Within r2SCAN, wurtzite ZnO doped with 50% Mg on the cation sites ((0001) film at +3% biaxial strain, one quasi-random Zn24Mg24O48 cell) (remark: not checked against measurements) is found to have an electromechanical coupling coefficient k_t² of 42.5 %.
Within r²SCAN+rVV10, wurtzite AlN doped with 4.17% Cr on the cation sites (stress-free, one quasi-random Al46Cr2N48 cell) (remark: this method missed its lab check) is found to have an electromechanical coupling coefficient k_t² of 8.1 %.